{"compound": "zinc-blende phase of Al0.67Sc0.33N in which hafnium substitutes for 2.08% of the cations and carbon for 2.08% of the anions", "system": "zero pressure, one Al31Sc16HfCN47 SQS", "method": "LDA", "remark": "not checked against measurements", "unit-cell edge length a [Å]": 4.511}
{"compound": "amorphous indium zinc oxide with an atomic In:Zn ratio of 1:2", "system": "Zn atom (bonded to 5 O; 3.60 Å from the defect) at interstitial H (charge -1; as H on metal; nearest metals Zn at 1.6 Å, In at 2.2 Å, Zn at 2.4 Å, Zn at 3.1 Å and In at 3.3 Å)", "method": "LAK on r2SCAN geometries", "remark": "such values missed their lab check; a learned potential made the glass; usually not the lowest form at this charge", "⁶⁷Zn quadrupolar coupling constant C_Q [MHz]": 12.8}
{"compound": "interstitial H near the interface of Al2O3 on 4H-SiC(0001)", "system": "2.5 Å into the 4H-SiC from interface 2, the C face, (000-1), of 4H-SiC against Al2O3, bonded to 1 C + 1 Si at charge +1, bonded to 1 C at charge -1", "method": "HSE06", "remark": "one site in one model", "total spin moment in charge state 0 [μB]": 1, "shortest interatomic distance from the H atom to a bonded neighbour, C, charge state 0 [Å]": 1.085, "IAO atomic charge of H for the defect in charge state 0 [e]": 0.14, "highest Hirshfeld atomic spin density, on Si, q = 0 [μB]": 0.37}
{"compound": "amorphous In-Ga-Zn oxide (In:Ga:Zn = 2:1:3)", "system": "In atom (bonded to 6 O at 2.03 to 2.37 Å), defect-free, quenched sample 4", "method": "LAK on r2SCAN geometries", "remark": "such values missed their lab check, which had only other elements; a learned potential made the glass; the sign means little, as η is near 1", "QCC C_Q for In-115 [MHz]": -338}
{"compound": "a single Hf adatom at a close-packed step of Al(100)", "method": "r2SCAN+rVV10", "remark": "this method missed its lab check on metal adatoms; one such structure, met by chance", "adsorption energy relative to the gas-phase atom after incorporation into or restructuring of the surface [eV]": -6.751}
{"compound": "gaseous FeCpH(CO)2", "system": "name: dicarbonyl(cyclopentadienyl)hydridoiron", "method": "binary-encounter-Bethe (BEB) theory on Hartree-Fock orbitals with an ωB97M-V threshold", "remark": "not checked against measurements", "total electron impact ionisation cross-section at 8 eV [Å²]": 0.00997, "total electron impact ionisation cross-section at 10 eV [Å²]": 0.275, "total electron impact ionisation cross-section at 12 eV [Å²]": 1.06, "total electron impact ionisation cross-section at 15 eV [Å²]": 2.33, "total electron impact ionisation cross-section at 20 eV [Å²]": 5.39}
{"compound": "subsurface interstitial H in stepped Ru(10-15)", "system": "least strongly bound atom of the H adlayer (9.9 nm⁻², 10 per cell), lowest-energy site at a depth of 2.15 to 4.3 Å, other adatoms remaining on the surface", "method": "rev-vdW-DF2", "wavenumber ν̃ of the lowest of three localised hydrogen vibrations in a static lattice [cm⁻¹]": 824, "H vib. freq. (fixed host, 2nd highest of 3 modes) [cm⁻¹]": 880, "wavenumber ν̃ of the highest of three localised hydrogen vibrations in a static lattice [cm⁻¹]": 953}
{"compound": "C DB with three Si nearest neighbours near the interface of SiO2/4H-SiC, polar faces", "system": "0.8 Å into the 4H-SiC from interface 2, the C face, (000-1), of 4H-SiC against SiO2, total charge 0, reaction: C-H → bare C + H on a nearby anion", "method": "RPBE", "remark": "one path at one site in one model; the same calculation in HSE06 missed its lab check", "forward energy barrier [eV]": 2.51}
{"compound": "AuAl2", "space_group": "Fm-3m", "system": "CaF2-type, under pure shear stress on (111) along [11-2]", "method": "RPBE", "true shear stress at a shear strain of 1.4% [GPa]": 0.41, "true shear stress at a shear strain of 3.5% [GPa]": 1.07, "true shear stress at a shear strain of 7% [GPa]": 2.28, "true shear stress at a shear strain of 10.5% [GPa]": 3.60, "true shear stress at a shear strain of 14% [GPa]": 4.95, "true shear stress at a shear strain of 17.5% [GPa]": 6.29}
{"compound": "amorphous gallium zinc oxide with an atomic Ga:Zn ratio of 2:1", "system": "O atom (bonded to 3 Ga; 1.55 Å from the defect) at an O vacancy with two H 3.4 and 5.8 Å away (charge +2; as one H on metal and a hydroxyl; the missing O was bonded to 2 Ga and 1 Zn; the metals nearest to the vacant site are Ga at 1.7 Å, Ga at 2.0 Å, Zn at 2.2 Å, Ga at 3.3 Å and Zn at 3.4 Å)", "method": "LAK on r2SCAN geometries", "remark": "such values missed their lab check; a learned potential made the glass; includes a lasting rearrangement of the glass", "C_Q(¹⁷O) [MHz]": 6.51}
{"compound": "amorphous In-Ga-Zn oxide (In:Ga:Zn = 1:1:2)", "system": "defect-free", "method": "HSE06 on r2SCAN geometries", "remark": "such values missed their lab check; a learned potential made the glass", "mean absolute ¹⁷O quadrupolar coupling constant C_Q averaged over 8 quenched samples [MHz]": 3.66, "lower end of the range of mean ¹⁷O C_Q magnitudes across 8 quenched samples [MHz]": 3.43, "¹⁷O ⟨abs(C_Q)⟩ (max over 8 quenched cells) [MHz]": 3.82, "1σ spread of the average magnitude of the ¹⁷O nuclear quadrupole coupling constant (C_Q) over 8 quenched structures [MHz]": 0.11, "average absolute ⁶⁷Zn quadrupole coupling constant C_Q over 8 quenched models [MHz]": 23.0, "mean size of the quadrupole coupling C_Q of ⁶⁷Zn, lowest of 8 quenched samples [MHz]": 20.7}
{"compound": "α-cristobalite SiO2(101) with 4.9 Q³ silanols/nm²", "system": "C atom (in C8H23OSb2Si2; bonded to 3 H and C) of the adsorbed product of the step O-Sb(OEt)2* + Sb(SiMe3)3 → O-Sb(OEt)(Sb(SiMe3)2)* + SiMe3(OEt) (earlier: Sb(OEt)3 binds at O-H and loses OEt as EtOH), 0.61 nm⁻² coverage", "method": "HSE06 ΔSCF on r2SCAN+rVV10 geometries", "remark": "its lab check passed, but had no case like this; the product may have lower forms; less sure, as electrons probably drifted into a level that the hole pulls down", "BE(C 1s) relative to E_vac of the surface prior to adsorption (single-line experimental calibration) [eV]": 290.26}
{"compound": "hydroxylated monoclinic HfO2(001), with 7.6 bridging OH per nm²", "system": "band of the bend of OH bonded to two Hf (mixed with the antisymmetric Hf-O stretch of O bonded to three Hf; the 3rd highest in wavenumber of 4 such; 2 modes per cell) at the reacting site after the step O-H* + O-HfCl3* → (O)2HfCl2* + HCl (earlier: HfCl4 binds at O-H and loses Cl as HCl; one surface proton had also moved), 1.1 nm² cell", "method": "r2SCAN+rVV10", "remark": "such values missed their lab check in r2SCAN+rVV10; the product may have lower forms", "harmonic vibrational frequency (intensity-weighted average) [cm⁻¹]": 740}
{"compound": "TiSi", "space_group": "Pnma", "system": "germanium substitutional on titanium, chemical potentials bounded by the elemental phases or spontaneous vacancy formation, competing compounds not considered", "method": "PBEsol on r2SCAN geometries", "remark": "not checked against measurements", "Ge impurity formation energy in the Ti-rich limit, referenced to bulk Ge [eV]": 4.03, "Ge impurity formation energy in the Si-rich limit, referenced to bulk Ge [eV]": 2.32}
{"compound": "clean (110) surface of molybdenum", "system": "surface Mo atom (bonded to 10 Mo, and to F and Si of the adsorbate; level with the adsorbate-free surface's top heavy atom) beside intact adsorbed SiF2, 0.89 nm⁻² coverage", "method": "PBEsol ΔSCF on r2SCAN+rVV10 geometries", "remark": "its lab check passed, but had no case like this", "EB(Mo 3d5/2) (EF = 0, calibrated to one experimental line) [eV]": 227.79, "ΔBE(Mo 3d5/2) vs. the substrate peak [eV]": -0.11}
{"compound": "gaseous Mo(NtBu)2Me", "system": "name: bis(tert-butylimido)(methyl)molybdenum", "method": "binary-encounter-Bethe (BEB) theory on G0W0 levels//ωB97X-D3(BJ)", "remark": "not checked against measurements", "maximum total electron ionization cross section σ_max [Å²]": 37.8, "electron kinetic energy at the ionisation cross-section peak (E_peak) [eV]": 72}
{"compound": "beta-Ga2O3", "space_group": "C2/m", "system": "Fe on Ga's site next to Sn on Ga's site, in its lowest form at each charge", "method": "DD-r2SCAN", "remark": "not checked against measurements", "charge-state +1 relaxation volume, Fermi level pinned to the valence band edge [Å^3]": 8.0, "relaxation volume for q = +1, EF at the CBM [Å^3]": 15.2}
{"compound": "hafnon (HfSiO4)", "system": "manganese in an interstitial position, chemical potentials referenced to the elemental phases", "method": "HSE06", "remark": "a lower state may be missing; a hybrid suits this metal reservoir poorly; not checked against measurements", "charge-state 0 formation energy (EF at the VB maximum) [eV]": 5.48, "charge-state -1 formation energy (EF at the VB maximum) [eV]": 11.63, "charge-state -2 formation energy (EF at the VB maximum) [eV]": 17.88, "charge-state -3 formation energy (EF at the VB maximum) [eV]": 24.27}
{"compound": "Ge-H bond cleavage in GeH3-H by HF in the presence of H3O⁺ in water", "system": "3 additional explicit water molecules, 1 M preassociated etchant, direct pathway without adduct formation", "method": "ωB97M-V/C-PCM//B3LYP-D4", "remark": "this method missed its lab check; ωB97M-V's barriers for Ge and SiGe are far above those from measured etch rates", "largest free energy barrier at 25 °C measured from the reactants or any preceding minimum [kJ/mol]": 141.4, "per-bond log10 TST rate (rate in s⁻¹) for 1 M preassociated etchant at T = 25 °C": -12.0}
{"compound": "InAl3As4", "space_group": "P-43m", "system": "iridium substitutional on indium, ordered structure, atoms exchanged with the bulk elements", "method": "rev-vdW-DF2 with HSE06 band edges", "remark": "not checked against measurements", "formation energy ΔEf with the Fermi level at the center of the bandgap [eV]": 2.40, "ground-state defect charge for EF − EV = Eg/2 [e]": 0.00}
{"compound": "amorphous gallium zinc oxide with an atomic Ga:Zn ratio of 1:5", "system": "Zn atom (with a share of the trapped electrons; neighbours O at 1.99, 2.01 and 2.09 Å; nearest metal Ga at 2.40 Å; 1.73 Å from the defect) at an O vacancy (charge 0; the missing O was bonded to 1 Ga and 3 Zn; nearest metals Ga at 1.4 Å, Zn at 1.7 Å, Zn at 2.0 Å, Zn at 2.3 Å and Zn at 3.4 Å)", "method": "LAK ΔSCF on r2SCAN geometries", "remark": "not checked against measurements; a learned potential made the glass", "Zn 2p chemical shift in binding energy, referenced to the average of all Zn sites in the defect-free film [eV]": -0.01}
{"compound": "zinc blende ZnS", "system": "stress-free", "method": "r2SCAN+rVV10", "Q_Bader(Zn), mean [e]": 0.97, "Q_Bader(S), mean [e]": -0.97}
{"compound": "Gd/Ta co-substituted rutile TiO2 (1 Gd and 1 Ta per 16 f.u., each replacing one Ti)", "system": "lowest-energy configuration found, relaxed at zero stress, space group Cm, ideal rutile axes a ≤ b, single domain, clamped, 0 K", "method": "r2SCAN+rVV10 with PBEsol's Born charges and ε∞", "remark": "this method missed its lab check; the rutile cell can't hold a distortion that may lower it; a very soft mode makes the permittivity uncertain along one axis; functionals disagree on how polar it is; the cell is polar, so this may be a frozen ferroelectric's response; undoped rutile TiO2 comes out much too soft", "smallest principal component of the static permittivity tensor": 172, "middle principal value of the diagonalised static permittivity tensor": 290, "static dielectric constant εs (largest principal component)": 385}
{"compound": "P21/c monoclinic phase of ZrO2 with Ca dopants on 3.12% of cation sites and W co-dopants on 3.12%", "system": "zero pressure, one Zr30CaWO64 SQS", "method": "r2SCAN+rVV10", "remark": "not checked against measurements", "pseudocubic lattice parameter, shortest axis [Å]": 5.129, "intermediate pseudocubic lattice constant [Å]": 5.234, "longest pseudocubic axis [Å]": 5.281}
{"compound": "single GaSe-type AlSe layer on a single SnS2 layer in parallel orientation and AbC AbbA registry", "system": "site letters run upward, cations lowercase and anions uppercase, layers constrained to equal in-plane lattice constants", "method": "HSE06 on r2SCAN+rVV10 geometries", "remark": "not checked against measurements", "VBM relative to the vacuum level above (at 0.33 of the way from Γ to K) [eV]": -6.346, "proportion of the valence-band-edge state localised in layer 1 from the bottom [%]": 6, "proportion of the valence-band-edge state localised in layer 2 from the bottom [%]": 94, "E_CBM(M) − E_vac (top side) [eV]": -4.964, "projected weight of the lowest-energy conduction band state on layer 1 from the bottom [%]": 98, "projected weight of the lowest-energy conduction band state on layer 2 from the bottom [%]": 2}
{"compound": "ZnInGaO4", "space_group": "R3m", "system": "potassium substitutional on indium, ordered approximant, net defect charge -2 e, 1×10²⁶ defects/m³, e-ph scattering omitted", "method": "r2SCAN + T-matrix and Boltzmann transport", "remark": "this method missed its lab check on dopants that give free carriers; the defect's scattering is probably a little low; the real, disordered material conducts heat much less well", "lattice thermal conductivity perpendicular to the c axis at 300 K [W/(m·K)]": 23.4, "κL ∥ c at 300 K [W/(m·K)]": 15.7}
{"compound": "amorphous indium gallium zinc oxide with an atomic ratio of In:Ga:Zn = 1:4:1", "system": "O atom (bonded to 1 In, 1 Ga and 2 Zn; 2.65 Å from the defect) at an O vacancy with one H 2.0 Å away (charge -1; as H on metal; the missing O was bonded to 1 In and 2 Ga; the metals nearest to the vacant site are Ga at 1.5 Å, In at 1.6 Å, Ga at 2.3 Å, Ga at 3.3 Å and Zn at 3.6 Å)", "method": "r2SCAN", "remark": "not checked against measurements; a learned potential made the glass; metals trap two of the electrons, and in HSE06 such forms are almost never as stable as charge +1; without the cell's charged background, about 0.2 eV higher per unit of positive charge; with the core hole its sign may differ", "O 1s binding energy shift in the initial-state approximation, relative to the O mean in the pristine film [eV]": -0.20, "initial-state chemical shift of the O 1s XPS binding energy from the same atom's defect-free value [eV]": -0.28}
{"compound": "2H-MoSe2 (P63/mmc) with 6.25% of the Se atoms replaced by Sb (2.0×10²¹ cm⁻³)", "system": "layered bulk, neutral dopants in a periodic supercell, undoped r2SCAN+rVV10 lattice parameters, without SOC", "method": "HSE06 on r2SCAN+rVV10 geometries", "remark": "not checked against measurements; unreliable, as the coarse k-mesh may polarize the carriers falsely", "spin splitting at the top of the valence band (E_minority − E_majority) [eV]": 0.032, "spin splitting at the bottom of the conduction band (E_minority − E_majority) [eV]": 0.066}
{"compound": "amorphous indium gallium oxide with an atomic In:Ga ratio of 1:1", "system": "O atom (bonded to 2 In and 2 Ga; 3.54 Å from the defect) at interstitial H (charge -1; as a hydroxyl; nearest metals Ga at 2.4 Å, Ga at 2.6 Å, Ga at 2.6 Å, In at 2.7 Å and In at 3.4 Å)", "method": "LAK on r2SCAN geometries", "remark": "such values missed their lab check; a learned potential made the glass; metals trap two of the electrons, and in HSE06 such forms are almost never as stable as charge +1", "C_Q(¹⁷O) [MHz]": 1.23}
{"compound": "(0001)-oriented beta-Si3N4 with surface concentrations of 6.0 NH2/nm2 and 6.0 NH/nm2", "system": "reaction N-H* + AlH3(NEtMe2) → N-AlH2(NEtMe2)* + H2 (first ligand exchange), simulation cell of area 1.50 nm²", "method": "HSE06-D3(BJ)//r2SCAN+rVV10", "remark": "not checked against measurements", "energy of adsorption of the unreacted species (exothermic taken as negative) [eV]": -0.91, "overall reaction energy ΔE (isolated reactants → isolated products) [eV]": -1.10, "ΔE from infinitely separated reactants to infinitely separated products for the best of the sites tested [eV]": -1.17, "energy of the adsorbed products relative to the separated reactants, prior to desorption [eV]": -0.88}
{"compound": "freestanding (101)-oriented rutile GeO2 (P42/mnm) film 6 cation layers thick", "system": "(2×1) surface cell of 46 Å², 6 H2O adsorbed per side", "method": "r2SCAN+rVV10", "remark": "the same calculation in HSE06 missed its lab check; some molecules are loosely bound and turn easily; sensitive to the arrangement of H; the k-mesh can miss a band edge", "IE from the bulk valence band edge (two-face mean) [eV]": 6.28}
{"compound": "reaction intermediate along the gas-phase insertion pathway from RhCl3 and GeH2 to Rh(GeH2Cl)Cl2", "system": "2S+1 = 1, both reactant-side and product-side bonds present", "method": "PW6B95-D3(BJ)//ωB97X-D3(BJ)", "remark": "not checked against measurements; a ground state's spin is unsure", "298 K enthalpy referenced to the isolated reactants [kJ/mol]": -320.3}